Computed values

A surface N atom (bonded to 5 Ti, and to Si of the adsorbate; 0.2 Å above the adsorbate-free surface's top heavy atom) beside the adsorbed product of the step SiH2(NEt2)2 → SiH2(NEt2)* + NEt2* on clean (100) surface of TiN (coverage 0.86 per nm²) was studied in r²SCAN on r²SCAN+rVV10 geometries (remark: the program warned about the relaxation's electronic state; the product may have lower forms), where its Q_Bader of N (ground state) equals -2.12 e and its Bader charge on N in the core-hole state, including the charge of the hole equals -1.69 e.

The Hf_Al–B_Al complex in wurtzite aluminium nitride (charge +1, atom: N with 1 B at 1.69 Å, 2 Al at 1.94 to 1.95 Å and 1 Hf at 2.05 Å, 1.7 Å from the defect) was studied in r²SCAN, where its QTAIM atomic charge of N in the ground state equals -2.12 e and its Δq_Bader(N) relative to the pristine bulk equals 0.28 e.

An N atom (in CuH3N2; bonded to 2 H and N; donating an H bond to O) of the adsorbed product of the step O-Cu(hfac)* + N2H4 → O-Cu(NHNH2)* + Hhfac (earlier: Cu(hfac)2 binds at O-H and loses hfac as Hhfac) on (101) surface of α-cristobalite SiO2 with a single-silanol density of 4.9 nm⁻² (coverage 0.61 per nm²) was studied in r²SCAN on r²SCAN+rVV10 geometries (remark: the product may have lower forms), where its Q_Bader of N (ground state) equals -0.74 e, its Bader charge on N in the core-hole state, including the charge of the hole equals -0.94 e, its ground-state μ_spin(N) equals 0.23 Bohr magnetons, its local spin magnetic moment on N in the core-hole state equals 0.05 Bohr magnetons and its increase in the adsorbate's Bader electron population with the core hole (an overestimate of the charge transfer) equals 0.19.

Within r²SCAN on r²SCAN+rVV10 geometries, an N atom (bonded to 2 H and C, and to Ru of the surface) of intact adsorbed MeNH2 on (2×2)-O/Ru(0001) (0.25 ML, hcp hollow) (coverage 0.99 per nm²) is found to have a Q_Bader of N (ground state) of -1.19 e, a Bader charge on N in the core-hole state, including the charge of the hole of -1.27 e and an increase in the adsorbate's Bader electron population with the core hole (an overestimate of the charge transfer) of 0.37.

Within r²SCAN, the N_i–Zr_Hf complex in monoclinic hafnium(IV) oxide (charge +3, atom: N with 3 O at 1.40 to 1.44 Å, 1 Zr at 2.36 Å and 2 Hf at 2.82 to 2.85 Å, part of the defect) is found to have a QTAIM atomic charge of N in the ground state of 0.41 e.

Within r²SCAN on r²SCAN+rVV10 geometries, an N atom (in CH5GaN; bonded to 2 H and Ga; accepting 2 H bonds from N) of the adsorbed product of the step N-GaMe2* + NH3 → N-GaMe(NH2)* + CH4 (earlier: GaMe3 binds at N-H and loses Me as CH4) on GaN(10-10) with 1 ML of NH2 on Ga and 1 ML of H on N (1 ML = one per top-layer atom of that element) (coverage 1.01 per nm²) (remark: the product may have lower forms) is found to have a Q_Bader of N (ground state) of -1.38 e, a Bader charge on N in the core-hole state, including the charge of the hole of -1.27 e and an increase in the adsorbate's Bader electron population with the core hole (an overestimate of the charge transfer) of 0.24.

A surface N atom (bonded to H and 3 Si; donating an H bond to O; 2.0 Å below the adsorbate-free surface's top heavy atom) beside intact adsorbed HfI4 on non-crystalline Si2N2O with 1.7 NH2, 3.4 OH and 3.4 NH terminations per nm² (coverage 0.85 per nm²) was studied in r²SCAN on r²SCAN+rVV10 geometries (remark: one small patch, and a learned potential made the glass; the surface is metastable, as it has a lower form; a bond of the surface opens), where its Q_Bader of N (ground state) equals -2.08 e and its Bader charge on N in the core-hole state, including the charge of the hole equals -1.65 e.

Within r²SCAN on r²SCAN+rVV10 geometries, an N atom (in C6H17HfN3; bonded to 2 C and Hf, and to Si of the surface) of reacted Hf(NMe2)4 (split into C6H17HfN3 (on N and Si), H (on N) and C2H6N (on Si)) on clean β-Si3N4(10-10) surface (coverage 0.76 per nm²) (remark: other products may be lower) is found to have a Q_Bader of N (ground state) of -1.53 e, a Bader charge on N in the core-hole state, including the charge of the hole of -1.34 e and an increase in the adsorbate's Bader electron population with the core hole (an overestimate of the charge transfer) of 0.23.

A surface N atom (bonded to H and Ta; 1.7 Å above the adsorbate-free surface's top heavy atom) beside reacted H2Se (split into HSe (on Ta) and H (on N)) on bare, distorted (100) surface of cubic TaN (coverage 0.65 per nm²) was studied in r²SCAN on r²SCAN+rVV10 geometries (remark: the thin slab distorts; the surface is metastable, as it has a lower form; other products may be lower), where its Q_Bader of N (ground state) equals -1.29 e and its Bader charge on N in the core-hole state, including the charge of the hole equals -1.21 e.

An N atom (in C6H18N3Sn; bonded to 2 C and Sn, and to Cu of the surface) of reacted Sn(NMe2)4 (split into C6H18N3Sn (on Cu) and C2H6N (on Cu)) on clean Cu(100) (coverage 0.99 per nm²) was studied in r²SCAN on r²SCAN+rVV10 geometries (remark: other products may be lower), where its Q_Bader of N (ground state) equals -1.22 e, its Bader charge on N in the core-hole state, including the charge of the hole equals -1.18 e and its increase in the adsorbate's Bader electron population with the core hole (an overestimate of the charge transfer) equals 0.65.

A surface N atom (bonded to 2 H and Si, and to Cl of the adsorbate; donating an H bond to N; level with the adsorbate-free surface's top heavy atom) beside intact adsorbed ClF3 on NH2/H-terminated Si(100)-(2×1) (one of each per dimer, all NH2 on the same side of the dimer row) (coverage 0.85 per nm²) was studied in r²SCAN on r²SCAN+rVV10 geometries (remark: at best metastable, as a reacted form is lower), where its Q_Bader of N (ground state) equals -1.36 e and its Bader charge on N in the core-hole state, including the charge of the hole equals -1.34 e.

An N atom (bonded to 2 C and Si) of intact adsorbed SiH2(NMe2)2 on clean Mo(110) (coverage 0.89 per nm²) was studied in r²SCAN on r²SCAN+rVV10 geometries, where its Q_Bader of N (ground state) equals -1.56 e, its Bader charge on N in the core-hole state, including the charge of the hole equals -1.33 e and its increase in the adsorbate's Bader electron population with the core hole (an overestimate of the charge transfer) equals 0.58.

N_i migration in cubic Ag (metallic silver) (space group Fm-3m, #225) (at the highest saddle for diffusion in three dimensions, N next to 4 Ag) was studied in r²SCAN, where its QTAIM atomic charge q(N) equals -0.91 e and its Bader atomic volume of nitrogen equals 10.8 Å3.

Within r²SCAN on r²SCAN+rVV10 geometries, an N atom (bonded to 2 C and Hf; one of 2 alike) of intact adsorbed Hf(NMe2)4 on clean Pd(111) (coverage 0.95 per nm²) is found to have a Q_Bader of N (ground state) of -1.28 e, a Bader charge on N in the core-hole state, including the charge of the hole of -1.19 e and an increase in the adsorbate's Bader electron population with the core hole (an overestimate of the charge transfer) of 0.63.

The N_B–B_N complex in h-boron nitride (space group P63/mmc, #194) (at the measured lattice, charge 0) was studied in r²SCAN (remark: the vacancy's electrons may be shared out unevenly), where its Bader charge of one N atom 0.5 Å from the defect center equals -1.45 e, its Bader charge of one B atom 1.1 Å from the defect center equals 1.52 e, its Bader charge of one B atom 1.4 Å from the defect center equals 2.18 e, its Bader charge of one N atom 2.0 Å from the defect center equals -1.48 e, its Bader charge of one B atom 2.1 Å from the defect center equals 1.40 e and its avg. Bader charge (2 N sites, 2.4 Å from defect center) equals -2.22 e.

Within r²SCAN on r²SCAN+rVV10 geometries, an N atom (in C5H8N2; bonded to 3 C; one of 2 alike) of reacted 1,3-dimethylimidazol-2-ylidene (turned into C5H8N2O (with O from the slab, with no bond to the surface)) on clean (111) surface of Cu2O (coverage 0.81 per nm²) (remark: another termination may be more stable; the surface is metastable, as it has a lower form; includes a rearrangement of the slab; other products may be lower; less sure, as electrons probably drifted into a level that the hole pulls down) is found to have a Bader charge on N in the core-hole state, including the charge of the hole of -1.20 e and an increase in the adsorbate's Bader electron population with the core hole (an overestimate of the charge transfer) of 0.25.

An N atom (in C16H41N4Ta; bonded to 2 C and Ta) of reacted Ta(NtBu)(NEt2)3 (turned into C16H41N4Ta (with H2 from the slab, on O)) on amorphous Al2O3 with 7.2 OH per nm² (coverage 0.45 per nm²) was studied in r²SCAN on r²SCAN+rVV10 geometries (remark: one small patch, and a learned potential made the glass; the surface is metastable, as it has a lower form; other products may be lower), where its Q_Bader of N (ground state) equals -1.21 e, its Bader charge on N in the core-hole state, including the charge of the hole equals -1.17 e and its increase in the adsorbate's Bader electron population with the core hole (an overestimate of the charge transfer) equals 0.12.

Within r²SCAN, the N_O–Hf_Al complex in rhombohedral lanthanum aluminium oxide (space group R-3c, #167) (charge 0, atom: N with 1 Al at 1.86 Å, 1 Hf at 1.98 Å and 4 La at 2.51 to 2.91 Å, part of the defect) is found to have a QTAIM atomic charge of N in the ground state of -1.85 e.

Within r²SCAN on r²SCAN+rVV10 geometries, an N atom (bonded to 2 C and Si, and to Pt of the surface; one of 2 alike) of intact adsorbed SiMe2(NMe2)2 on clean Pt(111) (coverage 0.94 per nm²) is found to have a Q_Bader of N (ground state) of -1.37 e, a Bader charge on N in the core-hole state, including the charge of the hole of -1.27 e and an increase in the adsorbate's Bader electron population with the core hole (an overestimate of the charge transfer) of 0.52.

Within r²SCAN on r²SCAN+rVV10 geometries, an N atom (bonded to 3 H, and to Zr of the surface; donating an H bond to O) of intact adsorbed NH3 on hydroxylated monoclinic ZrO2(-111), with 4.5 bridging OH per nm² (coverage 0.75 per nm²) (remark: a bond of the surface opens) is found to have a Q_Bader of N (ground state) of -1.32 e, a Bader charge on N in the core-hole state, including the charge of the hole of -1.32 e and an increase in the adsorbate's Bader electron population with the core hole (an overestimate of the charge transfer) of 0.18.

Within r²SCAN on r²SCAN+rVV10 geometries, an N atom (in C8H20N2OTa; bonded to C and Ta) of the adsorbed product of the step O-Ta(NtBu)(NEt2)2* + H2O → O-Ta(NtBu)(NEt2)(OH)* + HNEt2 (earlier: Ta(NtBu)(NEt2)3 binds at O-H and loses NEt2 as HNEt2) on OH-terminated amorphous Ta2O5 (4.7 OH nm⁻²) (coverage 0.79 per nm²) (remark: one small patch, and a learned potential made the glass; the surface is metastable, as it has a lower form; the product may have lower forms) is found to have a Q_Bader of N (ground state) of -1.29 e, a Bader charge on N in the core-hole state, including the charge of the hole of -1.13 e and an increase in the adsorbate's Bader electron population with the core hole (an overestimate of the charge transfer) of 0.16.

Interstitial N in Re (space group P63/mmc) (most stable site, N next to 6 Re) was studied in r²SCAN, where its QTAIM atomic charge q(N) equals -1.40 e and its Bader atomic volume of nitrogen equals 7.2 Å3.